## CrCl3 (chromium chloride), free-standing 2D crystal
PBE results
calculated band gap: 1.70 eV

## ZrNbCN [P4mm], P4mm order with 33% unlike pairs
PET-OMAD-S (machine-learned potential) results
energy relative to the P4mm order with 17% unlike pairs: -16.63 meV/atom

## ZrTi3O8 [Cm], -1% biaxial strain in the (100) plane
revPBE results
remark: doubtful
hole mass (harmonic mean over directions): 3.903 m_e

## CSi7 [R3, no. 146]
GFN1-xTB (tight binding) results
volume: 17.3 Å³/atom

## MoGe (molybdenum germanide) [P213, no. 198], ε_biax = +2% in the (001) plane, all other strains zero
r2SCAN results
density of states within about 0.2 eV of the Fermi level: 0.734 states/eV per atom

## Mg5S2Se2Te [I-4m2]
PBE results
mean electron effective mass: 0.21 m_e

## GeSi7C8 [R3m, no. 160], (0001)-plane biaxial strain: +1.6%
GFN1-xTB (tight binding) results
mean electron effective mass: 0.58 m_e

## SnGe3O8 [C2, no. 5]
HSE06@PBE results
calculated smallest direct gap: 4.589 eV